First-principles data

We ran r2SCAN+rVV10 on an unsupported 5-cation-layer HfO2 (101) slab cleaved from the centrosymmetric orthorhombic Pbcn phase (4.9 x 5.7 x 5.2 Å reference cell for hkl, uncovered surfaces) (remark: not checked against measurements) and found that its average Bader charge on the cations of cation plane 1, counting inwards from the surface (mean of the two sides) is 2.59 e, its average Bader charge on the cations of cation plane 2, counting inwards from the surface (mean of the two sides) is 2.65 e and its average Bader charge on the cations of cation plane 3, counting inwards from the surface (mean of the two sides) is 2.65 e. We ran r2SCAN+rVV10 on a free-standing Hf0.5Zr0.5O2 slab (parent phase: tetragonal P42/nmc, orientation: (112), cation layers: 8) (indexed using lattice parameters 3.6, 3.6 and 5.2 Å, Hf planes alternating with Zr planes, 1 exchange(s) of type O → 2 F per 37 Å² on each of the two surfaces) (remark: not checked against measurements; the film left that phase as it relaxed, and what it became depends on the search) and found that its average Bader charge on the cations of cation plane 1, counting inwards from the surface (mean of the two sides) is 2.67 e, its average Bader charge on the cations of cation plane 2, counting inwards from the surface (mean of the two sides) is 2.67 e, its average Bader charge on the cations of cation plane 3, counting inwards from the surface (mean of the two sides) is 2.67 e and its average Bader charge on the cations of cation plane 4, counting inwards from the surface (mean of the two sides) is 2.67 e. When a free-standing (100) slab of polar orthorhombic (Pca21) ZrO2 with 6 cation layers (c as the polar axis, uptake of 2 HCl per surface in a 26 Å² cell) is calculated with r2SCAN+rVV10 (remark: not checked against measurements), the average Bader charge on the cations of cation plane 1, counting inwards from the surface (mean of the two sides) is 2.64 e, the average Bader charge on the cations of cation plane 2, counting inwards from the surface (mean of the two sides) is 2.68 e and the average Bader charge on the cations of cation plane 3, counting inwards from the surface (mean of the two sides) is 2.68 e. We ran r2SCAN+rVV10 on a (100)-cut slab of B1-GaN (Fm-3m) with 4 cationic layers and vacuum on both sides (clean surface) (remark: not checked against measurements) and found that its average Bader charge on the cations of cation plane 1, counting inwards from the surface (mean of the two sides) is 1.67 e and its average Bader charge on the cations of cation plane 2, counting inwards from the surface (mean of the two sides) is 1.71 e. We ran r2SCAN+rVV10 on a free-standing (110) film of 10 cation layers cut from zinc blende (F-43m) AlN (indices based on a 4.4 × 4.4 × 4.4 Å unit cell, 2×2 supercell, coverage of 5 H2O per 54 Å² on each side) (remark: not checked against measurements) and found that its average Bader charge on the cations of cation plane 1, counting inwards from the surface (mean of the two sides) is 2.45 e, its average Bader charge on the cations of cation plane 2, counting inwards from the surface (mean of the two sides) is 2.42 e, its average Bader charge on the cations of cation plane 3, counting inwards from the surface (mean of the two sides) is 2.40 e, its average Bader charge on the cations of cation plane 4, counting inwards from the surface (mean of the two sides) is 2.41 e and its average Bader charge on the cations of cation plane 5, counting inwards from the surface (mean of the two sides) is 2.41 e.